Computed values

monoclinic Ba2Cu2HfS5 in C2/m, neutral Cu monovacancy, 30-atom supercell, elemental reference states / r²SCAN+D3(BJ) / ΔE_f: 0.9 eV
orthorhombic Ba4SSe3 in Pmmm / GGA-PBEsol / static k value: 14
Hf3Zr5Au8In4 in Amm2 / SOGGA11 / mean atomic volume: 20 Å³ per atom
tetragonal CaZnGa3(100) slab in I-4m2, film thickness 8.3 Å / r²SCAN / E_surf: 1.0 J m-2
tetragonal PbCuAsF in P4/nmm / HSE06 / theoretical E_gap: 0.0 eV
orthorhombic Ru2Co3(001) slab in Immm, film thickness 12.6 Å / GGA-PBEsol / magnetic moment: 0.8 μB per atom
cubic TiCr2 in Fd-3m, Ag-for-Ti substitution, 12.5% Ag-doped / LDA / average DOS within approximately ±0.4 eV of the Fermi level: 0.912 states/eV per atom
Fe5B2 in Cmmm / GGA-PBEsol / formation energy from the elements: -0.2 eV/atom
tetragonal Hf4TiN5 in I4/m / GGA-PBEsol / mean atomic volume: 11 Å³ per atom
orthorhombic ScWO4(010) slab in Cmmm, film thickness 6.9 Å / r²SCAN / work function: 4.5 eV
monoclinic TiCo6Si5 in P2/m / r²SCAN (remark: doubtful: it relaxed to a cell whose proportions differ from the given one's by over 8%) / average DOS within approximately ±0.4 eV of the Fermi level: 0.300 states/eV per atom / spin polarisation near the Fermi level: 35.78 % / max. atomic spin moment m_s: 1.040 μB
WFe2Al in P4/mmm, (110) surface, 4.0 Å film / HSE06 / average DOS within approximately ±0.2 eV of the Fermi level: 0.371 states/eV per atom / spin polarisation near the Fermi level: 30.04 % / max. atomic spin moment m_s: 2.961 μB
Y5InTe4, film with its surfaces parallel to the (001) planes, film thickness ~9 Å, plane indexed on the ordered lattice, Tl replacing the outermost In atoms / BEEF-vdW / average DOS within approximately ±0.2 eV of the Fermi level: 0.440 states/eV per atom
hexagonal ScTi2Zn6(10-10) slab in P6/mmm, film thickness 12.7 Å / rev-vdW-DF2 / work function: 4.6 eV
Mg2In3MnS8 in R-3m / HSE06 / average DOS within approximately ±0.4 eV of the Fermi level: 0.130 states/eV per atom / spin polarisation near the Fermi level: 99.87 % / max. atomic spin moment m_s: 4.213 μB
rhombohedral Fe5Ni3 in R3m, Mo-for-Fe substitution (site 2 of 5), 5% Mo-doped / BEEF-vdW (remark: doubtful) / average DOS within approximately ±0.4 eV of the Fermi level: 1.115 states/eV per atom / spin polarisation near the Fermi level: -51.29 % / total magnetic moment per cell: 53.61 μB / max. atomic spin moment m_s: 2.595 μB
CrMnIrSi in F-43m, As substituting for Si, 1 in 8 / GGA-PBEsol (remark: doubtful) / substitution energy E_sub: 1.5 eV
cubic BaCaAu2 in Fm-3m, neutral Au-on-Ca antisite, 32-atom simulation cell / r²SCAN / mean outward NN displacement Δr around the defect: 0.234 Å / maximum change in position of a host atom: 0.242 Å
Hg2Zn3Te5 in R3m, (11-20) surface, 8.8 Å film / GGA-PBEsol / ionisation energy: 5.1 eV
rhombohedral Hf2GaN(11-20) slab in R-3m, film thickness 4.8 Å / HSE06 / work function: 3.4 eV
Sr2Bi2O2S3 in C2/m, (010) surface, 4.0 Å film / r²SCAN / electron affinity: 2.4 eV
rhombohedral RbAlSbH(11-20) slab in R3m, film thickness 8.7 Å / HSE06 / theoretical lowest direct band-gap energy E_dir: 1.808 eV
hexagonal YGaO3 in P63cm, Te-for-Ga substitution, 1 of 6 replaced / LMBJ / max. atomic spin moment m_s: 0.454 μB
tetragonal Ti2CrGa2 in P4/mbm / PBEsol+SOC / magnetic moment: 0.3 μB per atom